Calculated properties

* reaction TaCl2I(g) + e⁻ → TaCl2(g) + I⁻(g): r2SCAN-D4//ωB97X-D3(BJ) (remark: not checked against measurements; a ground state's spin is unsure) thermodynamic threshold energy at 0 K 0.38 eV
* the gas-phase dissociative electron attachment e⁻ + GaCl3(C2H4) → GaCl2(C2H4) + Cl⁻: CCSD(T)//ωB97X-D3(BJ) (remark: not checked against measurements) thermodynamic threshold energy at 0 K 0.63 eV
* gas-phase dissociative ionization e⁻ + GeH2(NHMe2) → GeH2 + HNMe2⁺ + 2 e⁻: CCSD(T)//ωB97X-D3(BJ) (remark: not checked against measurements) thermodynamic threshold energy at 0 K 9.51 eV
* gas-phase ion-pair formation e⁻ + GeH2(SMe2) → GeH2⁻ + Me2S⁺ + e⁻: PBE0-D3(BJ)//ωB97X-D3(BJ) (remark: not checked against measurements) thermodynamic threshold energy at 0 K 8.38 eV
* gas-phase dissociative ionization e⁻ + Ni(C2Me2)(CO)3 → Ni(C2Me2)(CO)2 + CO⁺ + 2 e⁻, C2Me2: 2-butyne: B2GP-PLYP-D3(BJ)//ωB97X-D3(BJ) (remark: not checked against measurements) thermodynamic threshold energy at 0 K 15.10 eV
* e + SnH3(CF3) → H + SnH2(CF3)+ + 2e (dissociative ionization, gas phase): ωB97M-V//ωB97X-D3(BJ) (remark: not checked against measurements) thermodynamic threshold energy at 0 K 11.22 eV
* polar dissociation of an isolated Si(SH)4 molecule to Si(SH)3⁺ and SH⁻ by electron impact: PBE0-D3(BJ)//ωB97X-D3(BJ) (remark: not checked against measurements) thermodynamic threshold energy at 0 K 8.17 eV
* gas-phase ion-pair formation e⁻ + SnH3(OMe) → SnH2(OMe)⁺ + H⁻ + e⁻: ωB97M-V//ωB97X-D3(BJ) (remark: not checked against measurements) thermodynamic threshold energy at 0 K 9.67 eV
* gas-phase dissociative electron attachment e⁻ + MoCl4(PMe3) → MoCl3(PMe3)⁻ + Cl: r2SCAN-D4//ωB97X-D3(BJ) (remark: not checked against measurements) thermodynamic threshold energy at 0 K 1.50 eV
* polar dissociation of an isolated CoCl(OH) molecule to CoCl⁺ and OH⁻ by electron impact: CCSD(T)//ωB97X-D3(BJ) (remark: not checked against measurements) thermodynamic threshold energy at 0 K 11.18 eV
* reaction SnHI3(g) + e⁻ → SnI3(g) + H⁻(g): PBE0-D3(BJ)//ωB97X-D3(BJ) (remark: not checked against measurements) thermodynamic threshold energy at 0 K 1.93 eV
* gas-phase dissociative ionization e⁻ + i-C3F7 → CF3CF + CF3⁺ + 2 e⁻, parent molecule: heptafluoroisopropyl radical: r2SCAN-D4//ωB97X-D3(BJ) (remark: not checked against measurements) thermodynamic threshold energy at 0 K 13.03 eV
* gas-phase ion-pair formation e⁻ + tmeda → (CH3)2NCH2CH2⁺ (rearranged) + NMe2⁻ + e⁻, parent molecule: tetramethylethylenediamine: r2SCAN-D4//ωB97X-D3(BJ) (remark: not checked against measurements) thermodynamic threshold energy at 0 K 7.27 eV
* TiCl2 + H⁺ + 2e⁻ channel in the electron ionization of gas-phase TiHCl2: r2SCAN-D4//ωB97X-D3(BJ) (remark: not checked against measurements) thermodynamic threshold energy at 0 K 16.11 eV
* gas-phase dissociative electron attachment e⁻ + InMe3(NHMe2) → InMe2(NHMe2) + CH3⁻: B2GP-PLYP-D3(BJ)//ωB97X-D3(BJ) (remark: not checked against measurements) thermodynamic threshold energy at 0 K 2.84 eV
* the gas-phase dissociative ionization e⁻ + Bi(OH)2 → Bi(OH)⁺ + OH + 2 e⁻: PBE0-D3(BJ)//ωB97X-D3(BJ) (remark: not checked against measurements) thermodynamic threshold energy at 0 K 10.50 eV
* electron-impact fragmentation of CoH(CO)3 gas into the cation Co(CO)3⁺ and the atomic anion H⁻: r2SCAN-D4//ωB97X-D3(BJ) (remark: not checked against measurements) thermodynamic threshold energy at 0 K 9.50 eV
* the gas-phase dissociative electron attachment e⁻ + SiCl3(NiPr2) → SiCl2(NiPr2)⁻ + Cl: ωB97M-V//ωB97X-D3(BJ) (remark: not checked against measurements) thermodynamic threshold energy at 0 K 2.42 eV
* H atom loss on electron ionization of gaseous H2NCH2CH2NH2 leaving a rearranged NH2CH2CH2NH⁺ cation and 2 free electrons, parent molecule: ethylenediamine: CCSD(T)//ωB97X-D3(BJ) thermodynamic threshold energy at 0 K 9.28 eV
* the gas-phase dissociative ionization e⁻ + tBuSH → tBu⁺ + SH + 2 e⁻, parent molecule: tert-butanethiol: B2GP-PLYP-D3(BJ)//ωB97X-D3(BJ) (remark: not checked against measurements) thermodynamic threshold energy at 0 K 9.67 eV
* electron-impact fragmentation of BH2F gas into the cation BHF⁺ and the atomic anion H⁻: r2SCAN-D4//ωB97X-D3(BJ) (remark: not checked against measurements) thermodynamic threshold energy at 0 K 11.71 eV
* gas-phase dissociative ionization e⁻ + Mo(C4H6)(CO)4 → Mo(CO)4 + 1,3-C4H6⁺ + 2 e⁻, ligand: butadiene: B2GP-PLYP-D3(BJ)//ωB97X-D3(BJ) (remark: not checked against measurements) thermodynamic threshold energy at 0 K 11.05 eV
* gas-phase ion-pair formation e⁻ + AlH(nBu) → Al(nBu)⁺ + H⁻ + e⁻: B2GP-PLYP-D3(BJ)//ωB97X-D3(BJ) (remark: not checked against measurements) thermodynamic threshold energy at 0 K 8.60 eV
* gas-phase dissociative electron attachment e⁻ + Ru(CO)3(PMe3) → Ru(CO)3⁻ + PMe3: ωB97M-V//ωB97X-D3(BJ) (remark: not checked against measurements) thermodynamic threshold energy at 0 K 0.47 eV
* electron-impact fragmentation of SnF(NH2)2 gas into the cation Sn(NH2)2⁺ and the atomic anion F⁻: B2GP-PLYP-D3(BJ)//ωB97X-D3(BJ) (remark: not checked against measurements) thermodynamic threshold energy at 0 K 8.15 eV
* the gas-phase dissociative ionization e⁻ + AsHF → AsH⁺ + F + 2 e⁻: ωB97M-V//ωB97X-D3(BJ) (remark: not checked against measurements) thermodynamic threshold energy at 0 K 13.67 eV
* gas-phase dissociative electron attachment e⁻ + SnMe2(CF3) → SnMe2 + CF3⁻: PBE0-D3(BJ)//ωB97X-D3(BJ) (remark: not checked against measurements) thermodynamic threshold energy at 0 K 0.17 eV
* the gas-phase dissociative ionization e⁻ + SnH2(OH)2 → SnH2(OH) + OH⁺ + 2 e⁻: ωB97M-V//ωB97X-D3(BJ) (remark: not checked against measurements) thermodynamic threshold energy at 0 K 16.91 eV
* gas-phase ion-pair formation e⁻ + TaCl4(SMe) → TaCl3(SMe)⁺ + Cl⁻ + e⁻: r2SCAN-D4//ωB97X-D3(BJ) (remark: not checked against measurements) thermodynamic threshold energy at 0 K 7.00 eV
* gas-phase dissociative electron attachment e⁻ + GeH3(NMe2) → GeH3⁻ + NMe2: CCSD(T)//ωB97X-D3(BJ) (remark: not checked against measurements) thermodynamic threshold energy at 0 K 1.48 eV
* gas-phase dissociative electron attachment e⁻ + MoPhCl5 → MoCl5 + Ph⁻: PBE0-D3(BJ)//ωB97X-D3(BJ) (remark: not checked against measurements) thermodynamic threshold energy at 0 K -0.18 eV
* the gas-phase dissociative electron attachment e⁻ + MgH(NEtMe) → MgH⁻ + NEtMe: r2SCAN-D4//ωB97X-D3(BJ) (remark: not checked against measurements) thermodynamic threshold energy at 0 K 1.99 eV